formula; space group; method; Brillouin figure (n⁷p²/ρv)_max [10⁻⁹ m² s/kg]; pressure derivative of the average refractive index (dn/dP) [10⁻³ per GPa]
Si3As4O12; C2, no. 5; r²SCAN+rVV10; 701.4; 22.34